1. cubic SrMoO3 in Pm-3m, wavelength: 1064, diameter: 100, height: 30: FDTD optical absorption efficiency at λ = 1064 nm 0.47, wavelength at which the disc resonates 877 nm, absorption efficiency of the disk at resonance 6.32